Simulation summary

According to rev-vdW-DF2//r2SCAN+rVV10, the reaction Mo(NMe2)3* + H2 → MoH(NMe2)2* + HNMe2 on methylated amorphous SiO2 (a model of SiOCH), with 2.8 Si-CH3 and 1.4 OH per nm², carrying the product of O-H* + Mo(NMe2)4 → O-Mo(NMe2)3* + HNMe2 (cell footprint 1.45 nm²) (remark: not checked against measurements; a bond of the adsorbed molecule is much longer than in the gas; one patch of a glass that a learned potential made; the reference surface isn't in its lowest form; the reference surface relaxed to a lower form; the slab may have a lower form) has a surface reaction barrier starting from the adsorbed state of 1.20 eV.